Calculated properties

- WVSe2Te2 in P-6m2: r²SCAN N(E) within ~0.4 eV of EF 0.156 states/eV per atom, electron spin polarization in an energy window around EF -18.09 %, maximum local spin moment 1.167 μ_B
- (110) Ru₂IrNi₂Al₅ surface in #99, 4.2 Å thick layer: PBE (remark: doubtful: it includes the strain energy of another functional's geometry) surface formation energy 2.05 J/m2